Computed values

According to r2SCAN, monoclinic TiCoNi2Si2 (P21/m, #11) has an E_form of -0.62 eV atom⁻¹.
According to PBEsol, a neutral titanium-on-niobium antisite in hexagonal TiNb2Zn6 (P6/mmm, #191) (27-atom simulation cell) has an electronic DOS in a window of about ±0.4 eV centered on the Fermi energy of 0.654 states/eV per atom.
At the HSE06 level, the (010) surface of Pt5PdGe2Si (Amm2) (11.4 Å film) shows an electronic DOS in a window of about ±0.2 eV centered on the Fermi energy of 0.223 states/eV per atom.
At the DD-PBE0 level, a neutral cobalt vacancy defect in orthorhombic CoAsO4 (Pnc2, #30) (48-atom simulation cell) (remark: doubtful) shows a calculated widest DOS gap near the Fermi level EF of 1.113 eV.
At the PET-OMat-S (machine-learned potential) level, orthorhombic NbCo2Ni2Ag (Imm2, #44) shows an E_form of -0.04 eV atom⁻¹.
At the HSE06+D3 level, a free-standing 2D crystal of rhombohedral PtSSe (R-3m, #166) (2 layers thick) shows an IP of 6.62 eV.
At the PET-OMat-S (machine-learned potential) level, tetragonal PtCd4 (I4/m, #87) shows an E_form of -0.15 eV atom⁻¹.
At the r²SCAN+SOC level, a neutral tantalum vacancy defect (next to 8 Nb and 6 Ta) in tetragonal Ta5Nb4Pd (P4/mmm, #123) (40-atom cell, chemical potentials of the pure elements) (remark: doubtful: it includes the strain energy of another functional's geometry) shows an energy of formation of 3.17 eV.
According to BEEF-vdW, a (110) slab of Sc3Ru2Co (~9 Å thick ({110} of the parent cubic lattice), outermost Co replaced by Mg) has an electronic DOS in a window of about ±0.2 eV centered on the Fermi energy of 0.843 states/eV per atom.
At the r2SCAN level, a cobalt-for-iron substitution (site 2 of 2) in rhombohedral Fe2TlSnO6 (R3, #146) (1/8 substitution) (remark: doubtful: the cells may differ in a second way, such as a distortion that only some of them made, so their differences needn't come from the stated change) shows an electronic DOS in a window of about ±0.4 eV centered on the Fermi energy of 0.340 states/eV per atom, a spin polarisation near the Fermi level of 6.52 % and a cell spin magnetic moment of 1.374 μB.
According to r2SCAN, AgSn2 (I4/mmm) has a lattice parameter a of 3.228 Å and a lattice constant c of 13.60 Å.
According to N12, the rhombohedral Pt3Cu2 (0001) surface (R-3m, #166) (film 10.8 angstroms in thickness) (remark: doubtful) has an electron work function of 5.49 eV.